formula, symmetry, system, method, remark, formation enthalpy [eV]
tetragonal NiAgCu2, I4/mmm, "neutral Cu vacancy, 32-atom supercell, elemental reference states", r2SCAN+rVV10, -, 1.17
MgSc2Pt2, P4/mbm, "neutral Pt vacancy, 30-atom cell, from the pure elements", r2SCAN meta-GGA, -, 2.42
monoclinic NaIn2GaI4, P2/m, "neutral Na vacancy, 32-atom supercell, elemental reference states", DFT (PBEsol), -, 2.24
cubic SrAuBi, F-43m, "neutral Au vacancy, 24-atom supercell, elemental reference states", r2SCAN meta-GGA, -, 0.23
BaYPt2P2, P-3m1, "neutral P interstitial, 24-atom cell, from the pure elements", AM05, doubtful: it includes the strain energy of another functional's geometry, 1.28
Ta4NbMo3, Pmmm, "neutral He interstitial, 32-atom cell, from the pure elements", HSE06 hybrid DFT, doubtful: it includes the strain energy of another functional's geometry, 3.64
Co3NiCu4, Amm2, "neutral Cu vacancy (next to 4 Co, 6 Cu and 2 Ni), 32-atom cell, from the pure elements", r2SCAN+rVV10, doubtful: it includes the strain energy of another functional's geometry, 1.46
tetragonal Sr2Au4Al3Ge, P-4m2, "neutral Al-on-Ge antisite, 40-atom supercell, elemental reference states", r2SCAN meta-GGA, -, -0.69
ZrMnPt2, P4/mmm, "neutral Pt vacancy, 32-atom cell, from the pure elements", r2SCAN meta-GGA, -, 2.68
Au12AgZn3, P4/mmm, "neutral Au interstitial, 32-atom cell, from the pure elements", PET-MAD-S 1.6 (machine-learned potential), -, 2.24
trigonal Nb3WAl2C2, P3m1, "neutral W self-interstitial, 32-atom supercell, elemental reference states", DFT (PBEsol), -, 3.41
monoclinic Mo9NiSi6, C2, "neutral Si vacancy (next to 9 Mo and 1 Ni), 32-atom supercell, elemental reference states", DFT-LDA, doubtful: it includes the strain energy of another functional's geometry, 3.57
tetragonal La3Cu4P4O2, I4/mmm, "neutral Cu-on-P antisite (4-fold site), 26-atom supercell, elemental reference states", DFT (PBEsol), -, 2.02
RuRh3, Pm-3m, "neutral Ru vacancy, 32-atom cell, Rh-rich", HSE06 hybrid DFT, doubtful: it includes the strain energy of another functional's geometry, 1.31
tetragonal LiCa2NSe, P4/mmm, "neutral Li-on-Ca antisite, 40-atom supercell, elemental reference states", r2SCAN meta-GGA, doubtful: it includes the strain energy of another functional's geometry, 1.95
Ti8C5O3, R-3m, "neutral Ti vacancy (next to 4 C and 2 O), 32-atom cell, from the pure elements", DFT (PBEsol), -, 5.26
BaSi6, Cmcm, "neutral B interstitial, 28-atom cell, Si-rich", HSE06 hybrid DFT, doubtful: it includes the strain energy of another functional's geometry, 1.77
rhombohedral RhFeNi2O6, R3, "neutral Ni vacancy (site 1 of 2), 40-atom supercell, elemental reference states", r2SCAN meta-GGA, -, 3.07
orthorhombic Hf4C3O, Cmmm, "neutral C self-interstitial, 32-atom supercell, elemental reference states", HSE06 hybrid DFT, doubtful: it includes the strain energy of another functional's geometry, 3.82
triclinic MoCuAl10, P-1, "neutral Al vacancy (next to 9 Al and 3 Cu), 36-atom supercell, elemental reference states", DFT-LDA, doubtful: it includes the strain energy of another functional's geometry, 0.39
Ga6TeSe5, P3m1, "neutral Se vacancy (site 3 of 5), 36-atom cell, from the pure elements", rVV10, -, 2.82
orthorhombic Ba2GaAsP, Pmmn, "neutral Ga-on-As antisite, 30-atom supercell, elemental reference states", PET-OMAD-S (machine-learned potential), -, 1.92
orthorhombic Hf3GaN, Cmcm, "neutral N self-interstitial, 30-atom supercell, elemental reference states", DFT (PBEsol), -, -1.53
KSO4, P-1, "neutral O vacancy (site 3 of 4), 24-atom cell, from the pure elements", r2SCAN meta-GGA, -, 2.49
monoclinic Sr4GeTeI2, P2/m, "neutral Te-on-Sr antisite (next to 2 Ge, 3 I and 1 Te), 32-atom supercell, elemental reference states", r2SCAN meta-GGA, -, 0.63
cubic Rb2ScAgF6, Fm-3m, "neutral Rb vacancy, 30-atom supercell, elemental reference states", vdW-DF2, -, 5.07
rhombohedral Y8CP3S4, R-3m, "neutral Y self-interstitial, 32-atom supercell, elemental reference states", HSE06 hybrid DFT, doubtful: it includes the strain energy of another functional's geometry, 5.41
triclinic Rh2Ga5, P-1, "neutral Ga-on-Rh antisite, in the rhodium-rich limit, using a cell of 28 atoms", mBEEF, doubtful: it includes the strain energy of another functional's geometry, 3.80
tetragonal Y2Pt5Si2, P4/mmm, "neutral Pt vacancy (next to 2 Si), 36-atom supercell, elemental reference states", PET-MAD-S 1.6 (machine-learned potential), -, 1.89
tetragonal CsNa2CuO2, I4/mmm, "neutral Na vacancy, 30-atom supercell, elemental reference states", r2SCAN+D4, -, 2.06
tetragonal BaZn2GeSi, I4mm, "neutral Si-on-Zn antisite, 25-atom supercell, elemental reference states", r2SCAN meta-GGA, -, 1.18
Ba4Ni, Fdd2, "neutral Ni vacancy, 30-atom cell, Ni-rich", PET-OMat-S (machine-learned potential), -, -0.02